DFT results

crystal & space group & system & method & remark & result & measured \\
\hline
ordered GaTe$_{0.5}$Se$_{0.5}$ & No. 160 & - & PBE+D3(BJ) & - & volume 27.2 Å³ per atom & - \\
CdRuP2 & R3m & - & PBEsol & - & mean Fermi velocity 3.683 10⁵ m/s & - \\
α-cristobalite SiO$_2$ & - & - & HSE06@PBE & - & calculated band gap 7.37 eV & SiO2 (amorphous, fused silica): band gap 9.0 eV (298 K) \\
VReS4 & P-6m2 & -1.5% biaxial strain in the (0001) plane & PBE & - & calculated band gap 0.00 eV & - \\
AlB$_7$N$_8$ & No. 38 & - & PET-OMAD-S+D3(BJ) (machine-learned potential) & - & energy of formation -1.17 eV per atom & - \\
HfVO$_4$ & No. 166 & - & r2SCAN & - & volume 9.7 Å³ per atom & - \\
GaAl2Sb3 & Cc & - & PBE & - & energy relative to the Imm2 order -0.026 meV/atom & - \\
Sn2GeSiO8 & R3m & - & PBE & - & calculated band gap 2.22 eV & - \\
hexagonal Na3Sb & P63/mmc & -0.8% biaxial strain in the (0001) plane & HSE06@PBE & - & calculated smallest direct gap 1.058 eV & Na3Sb (hexagonal, P63/mmc): band gap 1.1 eV (n-type photocathode) \\
ordered Ga$_{0.875}$Al$_{0.125}$P$_{0.375}$As$_{0.625}$ & No. 8 & - & HSE06@PBE & - & calculated smallest direct gap 1.500 eV & - \\
InAl4P5 & R3m & +1% uniaxial strain along [0001], other dimensions held & PBEsol & - & mean electron mass 0.33 electron masses & - \\
CaHgGeSe3 & P-6 & - & PET-OMat-S (machine-learned potential) & without LO-TO splitting & top optical phonon 299 cm⁻¹ & - \\
YGaS2H2 & Pmm2 & - & PBE & - & density of states within about 0.2 eV of the Fermi level 0.360 states/eV per atom & - \\
Ge2In2O5 & P-3m1 & on the lattice of Ge2Ga2O5 & rev-vdW-DF2 & - & calculated smallest direct gap 0.810 eV & - \\
Ga$_2$SiO$_5$ & No. 58 & +1% (010) biaxial strain & SevenNet-l3i5+D3(BJ) (machine-learned potential) & - & energy relative to the unstrained cell 1.734 meV/atom; mean in-plane stress, positive in tension 2.311 GPa & - \\
Ti2MoW3Al10 & P4mm & - & LDA & - & energy of formation -0.20 eV per atom & - \\
ZrV$_4$C$_3$ & No. 194 & at 5 GPa & PBEsol & - & density of states within about 0.4 eV of the Fermi level 0.676 states/eV per atom & - \\
LiBr & F-43m & - & PBE+D3 & - & Poisson's ratio (Hill average) 0.371; longitudinal speed of sound in a polycrystal 3.286 km/s; transverse speed of sound in a polycrystal 1.488 km/s; elastic Debye temperature 172.4 K & LiBr (NaCl structure, Fm-3m): transverse speed of sound 2.072 km/s (polycrystal, derived from elastic constants and density, VRH average); LiBr (rock salt, Fm-3m): Poisson's ratio 0.253 (295 K, Hill average of single-crystal elastic constants, ultrasonic pulse), longitudinal speed of sound 3.613 km/s (300 K, Hill average of single-crystal elastic constants, ultrasonic pulse), Debye temperature 247.8 K (300 K, from elastic constants, Hill average of room-temperature elastic constants) \\
BiFeTa$_2$O$_8$ & No. 8 & under uniaxial strain of +2% in the [010] direction & PBEsol & - & lattice constant a 12.57 Å; lattice constant b 3.936 Å; lattice constant c 6.207 Å; density 8.162 g/cm³; mean distance to the nearest neighbour 1.990 Å; shortest distance from O to its first shell of neighbours 1.911 Å & - \\
SnTiTe$_4$ & No. 164 & at 4.5 GPa & LDA & - & volume 25.0 Å³ per atom & - \\
MnSeO$_4$ & No. 63 & AFM, alternating (001) planes & LDA+U & - & largest spin moment on one atom 4.545 μB & MnSeO4 (α, NiSO4 type, Cmcm): ordered moment 4.76 μB (for Mn, 5 K, neutron diffraction) \\
NaCl & F-43m & - & r2SCAN & - & calculated band gap 5.43 eV & NaCl (Fm-3m): band gap 9.0 eV (approximate value) \\
Li$_2$VSbO$_6$ & No. 83 & - & PET-OMat-S (machine-learned potential) & - & lowest optical phonon at the zone centre (negative if imaginary) -451.8 cm⁻¹ & - \\
CsTlBr$_3$ & No. 221 & - & SevenNet-0 (machine-learned potential) & - & energy of formation -1.24 eV per atom & - \\